DFT results

vanadyl phosphate (VO(PO4)) (P-1) by r2SCAN+rVV10 -> magnetic moment 0.00 μB/atom
Li2MnO2 (P1) by r2SCAN+rVV10 -> magnetic moment 0.00 μB/atom